First-principles data

PBEsol predicts that the O interstitial at the coincidence-lattice interface between tetragonal MoSi$_2$(110) and Si-terminated 3C-SiC(111) (1 solute per 0.71 nm², 4:9 surface unit cell match, twist angle 0.1°, SiC strain -2% and -2.3%) (remark: not checked against measurements; an idealized interface, with no sites tried inside the SiC) has a segregation energy from an interstitial site in bulk MoSi2 (negative if bound) (most stable site) of -4.10 eV.
r2SCAN predicts that the H interstitial at the (211) twin boundary of C11b-type MoSi$_2$ (areal solute density 1/0.85 nm⁻²) (remark: not checked against measurements) has a segregation energy from an interstitial site in bulk MoSi2 (negative if bound) (most stable site) of -0.71 eV.
RPBE+D4 gives interstitial B at the coincidence interface of tetragonal MoSi2(110) with two sheets of graphene (1 solute atom/0.71 nm², supercell matching 4:13 surface cells, rotation θ = 13.9°, ε(graphene) = 2.1%, 1.8%) (remark: not checked against measurements; an idealized interface, with no sites tried inside the graphene) a segregation energy from an interstitial site in bulk MoSi2 (negative if bound) (most stable site) of -1.68 eV.
r2SCAN gives F incorporated interstitially at the interface of a commensurate heterostructure of tetragonal MoSi$_2$(110) and Ta-terminated WC-type TaN(0001) (lowest-energy interstitial site, 1 solute per 0.71 nm², 4:9 surface-cell coincidence, twist 0.1°, TaN strain 2.8% and 2.5%) (remark: not checked against measurements; an idealized interface, with no sites tried inside the TaN) a segregation energy from an interstitial site in bulk MoSi2 (negative if bound) of -4.12 eV.
PBEsol gives interstitial O at the coincidence interface of tetragonal MoSi2(110) with β-Si3N4(0001) (one solute atom per 0.53 nm², matched at 3:1 surface cells, rotated by 29.9°, Si3N4 strained by 3.1% and 2.8%) (remark: not checked against measurements; an idealized interface, with no sites tried inside the Si3N4) a segregation energy from an interstitial site in bulk MoSi2 (negative if bound) (most stable site) of -3.61 eV.